Calculated properties

formula & space group & case & experiment & method & remark & result \\
\hline
Sn2GeS3Se3 & #156 & neutral point defect Sn_i, 36-atom host supercell, chemical potentials taken from the elemental phases & - & optB88-vdW & doubtful & formation enthalpy -0.59 eV \\
ScSb3Se4Te2 & - & Cd substituting for Sb (site 3 of 3) in a sheet, 1 in 6 & - & HSE06 & doubtful: differences from other cells or methods may come from unequal k-meshes, smearings or other settings & calculated widest band gap in the vicinity of the Fermi level 1.368 eV \\
InGaSSe2 & #160 & 2D form, 1-layer-thick film & - & vdW-DF2 & - & calculated minimum direct energy gap 0.288 eV \\
W8Ge2GaSi13 & #8 & intermediate defect pair & - & r2SCAN & - & D(E) averaged from about 0.4 eV below to about 0.4 eV above EF 0.190 states/eV per atom \\
Y2ScIn3Se6 & #12 & (010) surface plane, d_slab = 12.0 Å & - & r2SCAN & - & electron affinity 2.91 eV \\
CuCrO2 & Cmcm & neutral Cu vacancy, 32-atom cell, from the pure elements & - & PBEsol & - & formation enthalpy 0.69 eV \\
MgZrNb2O8 & #3 & neutral point defect V_Nb (site 2 of 2), 48-atom host supercell, chemical potentials taken from the elemental phases & - & r2SCAN+D3(BJ) & doubtful: it includes the strain energy of another functional's geometry & formation enthalpy 18.30 eV \\
PtPd2Al & #140 & (101) surface plane, d_slab = 4.4 Å & - & PET-OMAD-S (machine-learned potential) & - & surface formation energy 1.61 J/m^2 \\
Ti4Ru2NiAl9 & P4mm & - & - & r2SCAN+SOC & - & D(E) averaged from about 0.4 eV below to about 0.4 eV above EF 0.635 states/eV per atom \\
Ti5V3C2N2 & Cm & - & - & SOGGA & doubtful: it includes the strain energy of another functional's geometry & heat of formation -0.99 eV per atom \\
tetradymite-type Sb2SeTe2 & - & point defect Ga_Sb, 1 in every 14 substituted & - & PBEsol+D3(BJ) & doubtful: it includes the strain energy of another functional's geometry & ΔE_sub -0.06 eV \\
SrCaTi2N4 & #99 & neutral point defect Sr_i, 32-atom supercell & - & LDA & - & maximum site-projected spin moment 0.000 μB \\
stannite Cu2ZnGeTe4 & - & point defect Sn_Ge, 1 in every 4 substituted & - & r2SCAN+rVV10 & - & ΔE_sub -0.32 eV \\
NbAs2 & #12 & (110) surface plane, d_slab = 9.3 Å & - & HSE06 & - & vacuum work function 5.06 eV \\
CuMoO4-III & #2 & point defect H_O (next to 1 Cu and 2 Mo), x_H = 6.25% & - & r2SCAN & not the ground state & length of lattice vector a 4.698 angstrom; unit-cell edge length b 4.850 angstrom; lattice parameter c 5.859 angstrom; average bond length at the dopant site (3 nearest neighbors) 2.012 angstrom; change in cell volume per atom -0.922 % \\
Pu & Fddd & (100) surface, 9.6 Å film & - & HSE06 & doubtful: it includes the strain energy of another functional's geometry & surface formation energy 1.64 J/m^2 \\
CoNi2Cu5 & Pm & neutral Ni vacancy (next to 1 Co, 7 Cu and 4 Ni), 32-atom cell, from the pure elements & - & BEEF-vdW & doubtful: it includes the strain energy of another functional's geometry & formation enthalpy 1.07 eV \\
AlSnO3 & #162 & (10-11) surface plane, d_slab = 10.8 Å & - & r2SCAN & - & surface formation energy 1.58 J/m^2 \\
Pb2Sb2O4ICl & Amm2 & - & - & AM05 & - & mean atomic volume 20.7 Å^3/atom \\
Mg3RhAl3Si2 & #157 & neutral point defect Si_Mg, 54-atom supercell & - & LDA & - & D(E) averaged from about 0.4 eV below to about 0.4 eV above EF 0.335 states/eV per atom \\
LaBiO2Te & #107 & (100) surface plane, d_slab = 4.0 Å & - & PBEsol & - & surface formation energy 0.63 J/m^2 \\
CsRbIn2O2 & #8 & - & - & r2SCAN & - & hole eff. mass (directional harmonic avg.) 1.088 m₀ \\
HfTi4C2N3 & #107 & (110) surface plane, d_slab = 8.6 Å & - & PBEsol & - & surface formation energy 1.57 J/m^2 \\
PdAg8 & I4/mmm & - & - & PBEsol & - & D(E) averaged from about 0.4 eV below to about 0.4 eV above EF 0.242 states/eV per atom \\
Pt2Te & #194 & (0001) surface plane, d_slab = 4.3 Å & - & HISS & - & D(E) averaged from about 0.2 eV below to about 0.2 eV above EF 0.503 states/eV per atom \\
BaFeSi3 & #107 & neutral point defect V_Si (5-fold site), 25-atom supercell & - & HISS & - & D(E) averaged from about 0.4 eV below to about 0.4 eV above EF 0.262 states/eV per atom; electron spin polarization in an energy window around EF -13.50 %; net μ_spin per cell 12.09 μB; maximum site-projected spin moment 2.677 μB \\
IrAgPtNiAl4 & Amm2 & - & - & vdW-DF2 & - & D(E) averaged from about 0.4 eV below to about 0.4 eV above EF 0.332 states/eV per atom \\
InAl2C & #194 & point defect Zn_In, 1 in every 8 substituted & - & LDA & doubtful: it includes the strain energy of another functional's geometry & ΔE_sub 0.28 eV \\
post-perovskite MgGeO3 & Cmcm & Mo substituting for Mg, 1 in 6 & - & r2SCAN+D3(BJ)-ATM & - & ΔE_sub 6.24 eV \\
K4ZnSb2 & R-3m & (10-10) surface, 5.1 Å film & - & LDA & - & electron affinity 1.81 eV \\
VZnCd2Ga3 & C2/m & - & - & HSEsol & - & calculated energy gap 0.00 eV \\
GeBi2Te4 & #166 & - & a = 4.324, c = 41.38 Å (hexagonal) & r2SCAN+rVV10 & - & length of lattice vector a 4.331 angstrom; lattice parameter c 42.05 angstrom \\